We ran r²SCAN+rVV10 on a single Nb adatom at a B step (with a triangular microfacet) of Pd(111) (remark: the adatom is metastable, as it's lower once it enters or rearranges the surface; the slab's magnetism may be an artefact) and found that its energy at the step's foot relative to the terrace is -1.547 eV.
When an isolated Al adatom at a close-packed step edge of Ir(100) is calculated with r²SCAN+rVV10, the energy at the step's foot relative to the terrace is -0.225 eV.
We ran RPBE on a single Bi atom adsorbed at an A-type, square-microfaceted step of Ti(0001) and found that its energy at the step's foot relative to the terrace is -0.501 eV.